Computed values

At the DFT (r2SCAN) level, orthorhombic As1 In3 P1 Sb1 (space group #36) (remark: doubtful: it includes the strain energy of another functional's geometry) shows an energy relative to the composition-weighted average of In<sub>3</sub>AsSb<sub>2</sub> and In<sub>3</sub>AsP<sub>2</sub> in their Cmc21 forms of 14.23 meV per atom.